compound	space group	case	theory	result
Rh2PtNiAl4	R-3m	-	BEEF-vdW	V/N 13.6 Å^3/atom
SrCu2Te2	I4/mmm	+2.4% uniaxial deformation along [100]	HSE06	calculated min. direct gap 1.223 eV; energy difference ΔE with respect to the unstrained lattice 3.750 meV per atom; σ_uniaxial (tensile > 0) 1.997 GPa
Ba4PBiO	I4mm	-	vdW-DF-cx	bulk modulus K 39 GPa
Sr2ZnO2ClBr	I4mm	-	r2SCAN	ε(0) 10.7